Simulation summary

crystal, space group, system, theory, remark, formation energy [eV]
CuPt-ordered In0.5Ga0.5As, -, "neutral arsenic-on-indium antisite, 28-site supercell, all Δμ = 0 relative to the elemental phases", DFT (LDA), doubtful: it includes the strain energy of another functional's geometry, 1.58
TiTaNbN3, Pmm2, "neutral Ta vacancy, 24-atom cell, from the pure elements", DFT (LDA), doubtful: it includes the strain energy of another functional's geometry, 3.41